According to rev-vdW-DF2, H transfer from adsorbed SiHCl$_{3}$ to the surface, leaving adsorbed SiCl$_{3}$, on Si-terminated C54-TiSi$_{2}$(111) already bearing 1.7 C$_{6}$H$_{6}$ per square nanometer (1.82 nm² surface supercell) (remark: this method missed its lab check on clean surfaces' barriers; any barrier to entering the layer is left out; no saddle, as the path falls straight to the products; the top lies below the separated reactants or products) has an energy of the highest point on the proposed path relative to the gas-phase reactant of -0.53 eV.

According to RPBE//rev-vdW-DF2, the reaction MoCp2Cl2* → MoCp2Cl* + Cl* on Mo(110) precovered with 11.4 O per nm² (1.75 nm² surface supercell) (remark: the layer has a lower arrangement that the search missed; the barrier may be far too high, as the path may not begin at the reactant's lowest pose; the layer rearranges into a higher form than its reference, and a lower one may exist; any barrier to entering the layer is left out; no saddle was found on the path) has an energy of the highest point on the proposed path relative to the gas-phase reactant of -0.36 eV.

At the RPBE//rev-vdW-DF2 level, Ta(CH$_{3}$)$_{3}$Cl$_{2}$(ads) → Ta(CH$_{3}$)$_{3}$Cl(ads) + Cl(ads) on Si-terminated TaSi$_{2}$(10$\bar{1}$2) at an Cl precoverage of 7.9 nm⁻² (1.53 nm² surface supercell) (remark: the layer has a lower arrangement that the search missed; the surface itself rearranges; counts from the reactant's rearranged layer; the top may be too high, as its layer is in a higher form than the reactant's; may include a further rebuilding of the surface; no saddle was found on the path) shows an energy of the highest point on the proposed path relative to the gas-phase reactant of 2.13 eV.

At the r²SCAN+rVV10//rev-vdW-DF2 level, the reaction Ni(CH$_{2}$CHCH$_{2}$)$_{2}$* → Ni(CH$_{2}$CHCH$_{2}$)* + CH$_{2}$CHCH$_{2}$* on Ni/Si-terminated NiSi(111) precovered with 2.6 N(CH$_{3}$)$_{2}$ per nm² (1.16 nm² surface supercell) (remark: the same calculation in rev-vdW-DF2 missed its lab check on clean surfaces' barriers; the layer rearranges into a higher form than its reference, and a lower one may exist; any barrier to entering the layer is left out; no saddle was found on the path) shows an energy of the highest point on the proposed path relative to the gas-phase reactant of -1.51 eV.

According to rev-vdW-DF2, the reaction RhCl(CO)2* → Rh(CO)2* + Cl* on Rh(211) precovered with 5.6 Cl per nm² (1.07 nm² cell) (remark: this method missed its lab check on clean surfaces' barriers; any barrier to entering the layer is left out; no saddle, and the path may rise further) has an energy of the highest point on the proposed path relative to the gas-phase reactant of -2.86 eV.

At the optB88-vdW//rev-vdW-DF2 level, the reaction Ru(Me-amd)2(CO)2* → Ru(Me-amd)(CO)2* + Me-amd* on Al-terminated RuAl(100) precovered with 22.3 Ru per nm² (1.61 nm² cell, Me-amd: N,N'-dimethylacetamidinate) (remark: the same calculation in rev-vdW-DF2 missed its lab check on clean surfaces' barriers; the surface itself rearranges; the layer rearranges into a higher form than its reference, and a lower one may exist; the search may have missed a lower arrangement of the layer; no saddle, as the path falls straight to the products; the top lies below the separated reactants or products) shows an energy of the highest point on the proposed path relative to the gas-phase reactant of -6.59 eV.

At the optB88-vdW//rev-vdW-DF2 level, the reaction Cu(hfac)(cod)* → Cu(cod)* + hfac* on Al-terminated θ-CuAl2(001) precovered with 1.6 CH3CH(CH2)CH3 per nm² (1.83 nm² cell, cod: 1,5-cyclooctadiene, hfac: hexafluoroacetylacetonate) (remark: the same calculation in rev-vdW-DF2 missed its lab check on clean surfaces' barriers; the layer has a lower arrangement that the search missed; the layer rearranges into a lower form than its reference; no saddle was found on the path) shows an energy of the highest point on the proposed path relative to the gas-phase reactant of -3.89 eV.

According to rev-vdW-DF2, the reaction IrCl(CO)3* → Ir(CO)3* + Cl* on Al/Ir-terminated IrAl(110) precovered with 5.9 Cl per nm² (1.02 nm² cell) (remark: this method missed its lab check on clean surfaces' barriers; the layer rearranges into a higher form than its reference, and a lower one may exist; the barrier may be far too high, as the top wasn't joined to the reactant; no saddle, as the path falls straight to the products) has an energy of the highest point on the proposed path relative to the gas-phase reactant of -1.58 eV.

According to r²SCAN+rVV10//rev-vdW-DF2, the decomposition of MoCl$_{4}$* to MoCl$_{3}$* + Cl* over silicon-terminated Mo$_{3}$Si(110) with preadsorbed molybdenum (17.7 atoms/nm²) (1.35 nm² surface supercell) (remark: the same calculation in rev-vdW-DF2 missed its lab check on clean surfaces' barriers; no saddle, as the path falls straight to the products; a reactant or product has no intact minimum) has an energy of the highest point on the proposed path relative to the gas-phase reactant of -7.95 eV.

According to rev-vdW-DF2, the reaction Ni(CH2CHCH2)2* → Ni(CH2CHCH2)* + CH2CHCH2* on Ni-terminated δ-Ni2Si(100) (axes b < a < c) precovered with 22.9 Ni per nm² (1.05 nm² surface supercell) (remark: this method missed its lab check on clean surfaces' barriers; no saddle, as the path falls straight to the products) has an energy of the highest point on the proposed path relative to the gas-phase reactant of -3.51 eV.

According to r²SCAN+rVV10//rev-vdW-DF2, the reaction IrCp(CO)2* → Ir(CO)2* + (Cp)* on Ir(111) precovered with 5.6 NH per nm² (1.61 nm² surface supercell) (remark: the same calculation in rev-vdW-DF2 missed its lab check on clean surfaces' barriers; the layer has a lower arrangement that the search missed; the barrier may be too high, as the path starts above the reactants' lowest state; counts from the reactant's rearranged layer; the top may be too high, as its layer is in a higher form than the reactant's; the search may have missed a lower arrangement of the layer; no saddle was found on the path) has an energy of the highest point on the proposed path relative to the gas-phase reactant of 0.00 eV.

At the rev-vdW-DF2 level, the reaction I2* → 2 I* on Al-terminated Ni$_{2}$Al$_{3}$(10$\bar{1}$1) (remark: this method missed its lab check; no saddle, as the path falls straight to the products; a reactant or product has no intact minimum) shows an energy of the highest point on the proposed path relative to the gas-phase reactant of -1.71 eV.